Calculated properties

formula & space group & theory & magnetic moment per atom [μB per atom] \\
\hline
thallium palladium chromium sulfide (Tl2PdCr2S6) & C2/m & DFT-r2SCAN & 0.00 \\
cerium palladium germanide (Ce2Pd3Ge5) & Ibam & DFT-r2SCAN & 0.00 \\
O6Pd2Sb & P4_2/mnm & DFT-r2SCAN & 0.00 \\
CaGe2NiO6 & P2_1/c & r²SCAN+U & 0.00 \\
CoNi3Pt12 & P4/mmm & DFT-r2SCAN & 0.51 \\
Hf2Ti3Ga4 & P21/c & DFT-r2SCAN & 0.00 \\
sodium palladium bromide (Na3PdBr6) & R-3 & r²SCAN+rVV10 & 0.10 \\
cerium technetium iodide (Ce3TcI3) & P2_1/m & r²SCAN+rVV10 & 0.47 \\